{"formula": "Na₂₄BeTe₇F₁₂", "sg": "P-43m, cubic", "xc": "r²SCAN, quasi-harmonic to first order", "mean linear thermal expansion at 300 K by r2SCAN [10⁻⁶/K]": 33.1, "mean Grüneisen parameter at 300 K by r2SCAN": 1.63, "thermal pressure coefficient at 300 K by r2SCAN [MPa/K]": 3.29}